compound; system; theory; remark; result
Pt diffusion along the coincidence interface of Rh(111) with O-terminated α-quartz SiO2(0001); matched at 13:4 surface cells, rotated by 13.9°, SiO2 strained by -1.5% and -1.5%; RPBE; "the same calculation in r2SCAN missed its lab check; an idealized interface"; "energy of the substitutional Pt above the most stable state of Pt there 0.00 eV; energy of the pair of substitutional Pt and a vacancy on Rh sites above the most stable state of Pt there 0.18 eV; energy of the Pt interstitial or interstitialcy above the most stable state of Pt there 1.12 eV"
interphase-boundary diffusion of Pt along coincidence-matched Rh(111)/Al-terminated α-Al2O3(0001); matched at 3:1 surface cells, rotated by 30°, Al2O3 strained by -2.2% and -2.2%; r²SCAN; "this method missed its lab check; an idealized interface; the cell's two interfaces act on each other across the thin layer"; "energy of the substitutional Pt above the most stable state of Pt there 0.00 eV; energy of the pair of substitutional Pt and a vacancy on Rh sites above the most stable state of Pt there 0.97 eV"
platinum diffusion along the CSL heterointerface of Cu(111) and β-phase Si3N4(0001); matched at 9:1 surface cells, rotated by 0°, Si3N4 strained by -0.3% and -0.3%; GGA-PBEsol; "the same calculation in r2SCAN missed its lab check; an idealized interface"; "energy of the substitutional Pt above the most stable state of Pt there 0.00 eV; energy of the pair of substitutional Pt and a vacancy on Cu sites above the most stable state of Pt there 0.80 eV; energy of the Pt interstitial or interstitialcy above the most stable state of Pt there 0.42 eV"